[HSE06] monoclinic SnPb4Se5 (C2/m): calculated widest band gap in the vicinity of the Fermi level = 0.432 eV, calculated energy gap between occupied and unoccupied states = 0.432 eV